| Crystal | Symmetry | Method | Permittivity at 633 nm (ε1) | Permittivity at 633 nm (ε2) |
|---|---|---|---|---|
| Au2Mg2Pd | C2/m | DFT-r2SCAN | -13 | 8.6 |
| Ti2BiS | R-3m | DFT-r2SCAN | -2.4 | 19 |
| HfZn3Zr4 | P4/mmm | DFT-r2SCAN | 2.3 | 26 |
| Cu5Zn7 | C2/m | DFT-r2SCAN | -12 | 8.2 |
| MnCoRhAl | F-43m | DFT-r2SCAN | 8.3 | 28 |
| Ga3Ge2RhY3 | P-62m | DFT-r2SCAN | 8.6 | 22 |
| BiSc6Se5 | C2/m | DFT-r2SCAN | 1.4 | 4.2 |
| AlAuCa2 | P2_1/m | DFT-r2SCAN | -8.9 | 8.6 |